formula & functional & segregation energy with respect to a bulk site [eV] & n-SBH change [eV] \\
\hline
boron replacing silicon at site 4 (surrounded by 3 Ti and 3 Si) in atomic plane 2 of sample 14 of an amorphous Ti0.50Si0.50 contact on silicon & HSE06 (our DFT code, unrelaxed) & -0.88 & 0.126 \\
substitutional P at the Ge site with 5 Ti and 2 Si neighbours (site 6) in the amorphous layer of the a-Ti0.50(Si,Ge)0.50/Si0.5Ge0.5 contact (sample 6) & HSE06 (VASP, unrelaxed, k points: 2) & -1.16 & -0.053 \\
Sn for Si in plane 1 (site 1, with 3 Ti and 3 Si as neighbours) at a contact of amorphous Ti0.50Si0.50 on Si, sample 7 & HSE06 with spin–orbit coupling & -0.3 & 0.005 \\
Sb-on-Si defect in atomic layer 4 (site 1, next to 4 Si atoms) of the Si/amorphous Ti0.50Si0.50 junction, sample 14 & HSE06 with spin–orbit coupling & -0.42 & -0.512 \\
Si-site Ga at the junction of amorphous Ti0.62(Si,Ge)0.38 with Si0.5Ge0.5 (sample no. 1, layer 4, site no. 2, local environment: 2 Ge, 2 Si) & HSE06 with spin–orbit coupling & -0.24 & 0.649 \\
As-on-Si defect in atomic layer 3 (site 4, next to 4 Si atoms) of the Si/amorphous Ti0.50Si0.50 junction, sample 14 & HSE06 with spin–orbit coupling & -0.91 & -0.08 \\
substitutional Al on Si site 1 (4 Ti and 3 Si neighbors) in the film of the amorphous Ti0.50Si0.50/Si contact (sample 3) & HSE06 with spin–orbit coupling & -1.29 & 0.029 \\
wide sample 3 of the a-Ti0.50(Si,Ge)0.50/Si0.5Ge0.5 contact stack with Se in place of Ge in the film (site 3, coordination shell of 4 Ti and 3 Si) & r²SCAN (VASP, unrelaxed) & -1.49 & -0.026 \\
Sb for Si in plane 3 (site 1, with 3 Ge and 1 Si as neighbours) at a contact of amorphous Ti0.50(Si,Ge)0.50 on Si0.5Ge0.5, sample 7 & HSE06 with spin–orbit coupling & -0.58 & -0.970 \\
P for Si in the film (site 2, with 2 Ti and 4 Si as neighbours) at a contact of amorphous Ti0.50Si0.50 on Si, sample 8 & HSE06 (VASP, unrelaxed, k points: 4) & -0.29 & -0.086 \\
B for Ge in plane 4 (site 3, with 2 Ge and 2 Si as neighbours) at a contact of amorphous Ti0.50(Si,Ge)0.50 on Si0.5Ge0.5, sample 1 & r²SCAN (our DFT code, unrelaxed, k points: 4) & -0.22 & 0.787 \\